Computed values

Q: What does r²SCAN+rVV10 give for ThBiSb (Pnma)?
A: The shear modulus is 43 GPa and the Young's modulus is 108 GPa.